First-principles data

| Compound | Symmetry | Theory | Volume [Å³/atom] |
|---|---|---|---|
| copper ditelluride | P-3m1 | r²SCAN+rVV10 | 23 |
| HgCdBe3Se5 (mercury cadmium beryllium selenide) | P21 | r²SCAN+rVV10 | 21 |